Calculated properties

According to r2SCAN+SOC, Te-site Cl (Cl_{Te}) (site 2 of 3) in a sheet of Ta2Te3 (on 1 of 18 sublattice sites) has a WF of 4.70 eV. According to HSE06+D3(BJ), a neutral Se-site vacancy (V_{Se}) (6-fold site) in Sb2Se [P-3m1] (supercell of 36 atoms, under selenium-rich conditions) (remark: doubtful: it includes the strain energy of another functional's geometry) has a defect formation energy of 2.29 eV. According to N12-SX, the (10-10) facet of Po [R-3m] (film 5.5 angstroms in thickness) (remark: doubtful: it includes the strain energy of another functional's geometry) has a γ_surf of 0.25 J/m2. According to r²SCAN, a neutral Sr-site vacancy (V_{Sr}) (11-fold site) in orthorhombic SrGe2 (24-atom host supercell) has a calculated largest eigenvalue gap in the neighborhood of the Fermi level of 0.257 eV and a calculated HOMO-LUMO gap of 0.257 eV. At the SG4 level, the (110) facet of Al4Ni5Sc [P4/mmm] (film 6.1 angstroms in thickness) shows a WF of 4.31 eV. At the r²SCAN level, Zr-site Hf (Hf_{Zr}) (site 1 of 2) in Al2ZnNiIr2Zr3 [Cm] (on 1 of 9 sublattice sites) shows a ΔE_sub of 0.02 eV. At the PBEsol level, Zn12Si5GeO24 [P1] shows a volume per atom of 12.6 Å³ per atom. According to MACE-MPA-0 (machine-learned potential), O-site As (As_{O}) in La2MgGeO6 [R-3] (on 1 of 18 sublattice sites) has a ΔE_sub of 6.98 eV. At the PBEsol level, the (10-11) facet of GaFe6 [R-3m] (film 10.2 angstroms in thickness) shows a density of states within about 0.2 eV of the Fermi energy of 1.002 states/eV per atom, a near-E_F spin polarization of -17.97 % and a largest single-site spin moment (m_max) of 2.692 μ_B. According to rVV10, Br substituting for S (site 2 of 3) in Ta2PdS6 [C2/m] (1 in 18) has a density of states within about 0.4 eV of the Fermi energy of 0.181 states/eV per atom. According to PBEsol, Te-site Cl (Cl_{Te}) in kesterite-type ZnCu2GeTe4 (on 1 of 16 sublattice sites) has a calculated largest eigenvalue gap in the neighborhood of the Fermi level of 0.251 eV and a calculated HOMO-LUMO gap of 0.000 eV. According to r²SCAN, the (010) facet of LaO2 [C2/m] (film 10.2 angstroms in thickness) has an E_vac − E_VBM of 3.75 eV. At the LDA level, In6Au4Ba [P-6m2] (remark: doubtful) shows a density of states within about 0.4 eV of the Fermi energy of 0.391 states/eV per atom. According to AM05, the (11-20) facet of BiInCsH [P3m1] (film 7.1 angstroms in thickness) has a calculated direct band gap of 1.072 eV. At the HSE06 level, In2CuCa [Cmcm] shows a density of states within about 0.2 eV of the Fermi energy of 0.263 states/eV per atom. According to PBEsol, a neutral In-site vacancy (V_{In}) (site 3 of 3) in In5Sc3 [Cmmm] (32-atom host supercell) has a density of states within about 0.4 eV of the Fermi energy of 0.676 states/eV per atom. According to PBEsol, the (001) facet of Nb2Ti3 [I4/mmm] (film 21.8 angstroms in thickness) has a γ_surf of 1.80 J/m2. At the HSE06 level, a slab model of the (100) surface of TiHf2Mg3N6 (about 13 Å thick, orientation given in the ordered crystal's axes, with zinc in place of the outermost magnesium) shows an E_vac − E_VBM of 4.65 eV. According to AM05, the (001) facet of Cu2Sr3Ge3 [Cmcm] (film 7.9 angstroms in thickness) has a WF of 3.19 eV. According to PBEsol, Al2Ga4AsSb5 [C2] has a m_e* of 0.03 m0. At the PBEsol level, AgMgBa [I4/mmm] shows a formation energy of -0.19 eV atom⁻¹. At the PBEsol level, Fe3GaBa8Se4 [Cm] shows a magnetic moment of 0.33 μB per atom. At the PET-OMat-S (machine-learned potential) level, Ti5GeSb2 [I4/mcm] shows a formation energy of -0.60 eV atom⁻¹. At the PBEsol level, the (110) facet of FeRuP4 [P2/m] (film 4.9 angstroms in thickness) (remark: doubtful) shows a WF of 4.57 eV.